First-principles data

With r2SCAN, we obtain for cesium tungstate [I4̄2d] a net magnetic moment of 0.00 μB/atom.
With LDA, we obtain for calcium magnesium tungstate [R3] a net magnetic moment of 0.00 μB/atom.
Calculations on Pt₄RbSi₄ [I4/m] with r2SCAN yield a net magnetic moment of 0.00 μB/atom.
With r2SCAN+rVV10, we obtain for Ra₂P₂Se₆ [R3̄m] a net magnetic moment of 0.00 μB/atom.
Calculations on mercuric bromide [R3̄m] with r2SCAN+D4 yield a net magnetic moment of 0.00 μB/atom.
Calculations on Pd₂Ni₂Ac₃La [Pmm2] with PBEsol yield a net magnetic moment of 0.00 μB/atom.
With r2SCAN, we obtain for Ti₂CaSrO₆ [Pmc2₁] a net magnetic moment of 0.00 μB/atom.
Calculations on Rh₂SrSb₂ [I4/mmm] with PBEsol yield a net magnetic moment of 0.00 μB/atom.
Calculations on MgPtGa2 [Fm-3m] with r2SCAN yield a net magnetic moment of 0.00 μB/atom.
With r2SCAN, we obtain for ScMg6AlB4 [P-6m2] a net magnetic moment of 0.00 μB/atom.
Calculations on mercury(I) oxide [P1̄] with rVV10 yield a net magnetic moment of 0.00 μB/atom.
Calculations on TaRbOCl₄ [Pmn2₁] with r2SCAN+rVV10 yield a net magnetic moment of 0.00 μB/atom.